Simulation summary

Formula & Case & Method & Remark & C_Q(¹¹⁵In) [MHz] \\
\hline
a-InGaZnO$_{4}$ at a low density of 5.24 g/cm³ & In atom (bonded to 5 O; 3.90 Å from the defect) at an O vacancy holding one H (charge +1; as H on metal; the missing O was bonded to 1 Ga and 2 Zn; nearest metals Ga at 1.6 Å, Zn at 2.0 Å, Zn at 2.1 Å, Zn at 3.4 Å and Ga at 3.6 Å) & LAK on r2SCAN geometries & such values missed their lab check, which had only other elements; a learned potential made the glass & -159 \\